DFT results

CoAu₂CuSn₂ (C2/m, no. 12) by PBEsol+DMFT -> largest paramagnetic-state d-shell local moment at long times 0.607 μ_B, maximum short-time (τ = 0) d-shell moment 1.490 μ_B, QP mass enhancement 1.685
Pt₃Fe₃Cu₂ (Cmmm, no. 65), with the lattice vectors of Ni₃Fe₃Cu₂ by PBEsol+DMFT -> largest paramagnetic-state d-shell local moment at long times 2.192 μ_B, maximum short-time (τ = 0) d-shell moment 2.529 μ_B
CsPdO₆Br (P312, no. 149) by PBEsol+DMFT -> largest paramagnetic-state d-shell local moment at long times 0.014 μ_B, maximum short-time (τ = 0) d-shell moment 1.120 μ_B
Ta₂W₃Nb₂ (R3̄m, no. 166) by PBEsol+DMFT -> largest paramagnetic-state d-shell local moment at long times 0.086 μ_B, maximum short-time (τ = 0) d-shell moment 1.713 μ_B, QP mass enhancement 1.027
CoCu₃Ti₃Al (C222, no. 21) by PBEsol+DMFT -> largest paramagnetic-state d-shell local moment at long times 0.400 μ_B, maximum short-time (τ = 0) d-shell moment 1.701 μ_B, QP mass enhancement 1.308
MoFeIr₂ (Pmmm, no. 47), with the lattice vectors of CrFeIr₂ by PBEsol+DMFT -> largest paramagnetic-state d-shell local moment at long times 1.827 μ_B, maximum short-time (τ = 0) d-shell moment 2.376 μ_B
paramelaconite (Cu₄O₃), (110) biaxial strain, ε = -1.6% by PBEsol+DMFT -> largest paramagnetic-state d-shell local moment at long times 0.838 μ_B, maximum short-time (τ = 0) d-shell moment 0.944 μ_B
Co₄IrRhSi₂ (P4̄m2, no. 115) by PBEsol+DMFT -> largest paramagnetic-state d-shell local moment at long times 1.483 μ_B, maximum short-time (τ = 0) d-shell moment 1.805 μ_B, QP mass enhancement 3.953
Fe₅Si (P6̄2m, no. 189), with the lattice vectors of Ni₅Si by PBEsol+DMFT -> largest paramagnetic-state d-shell local moment at long times 0.821 μ_B, maximum short-time (τ = 0) d-shell moment 1.940 μ_B, QP mass enhancement 2.092
PdTe2 (P-3m1), +1.5% biaxial strain in the (10-10) plane by PBEsol+DMFT -> largest paramagnetic-state d-shell local moment at long times 0.020 μ_B, maximum short-time (τ = 0) d-shell moment 0.822 μ_B, QP mass enhancement 1.019
ZnTi₂O₄ (Fd3̄m, no. 227), +2% (111) biaxial strain, out-of-plane dimension fixed by PBEsol+DMFT -> largest paramagnetic-state d-shell local moment at long times 0.477 μ_B, maximum short-time (τ = 0) d-shell moment 1.357 μ_B, QP mass enhancement 1.836
ordered Hf₀.₅Zr₀.₅NbGa (I4mm, no. 107) by PBEsol+DMFT -> largest paramagnetic-state d-shell local moment at long times 0.108 μ_B, maximum short-time (τ = 0) d-shell moment 1.731 μ_B, QP mass enhancement 1.056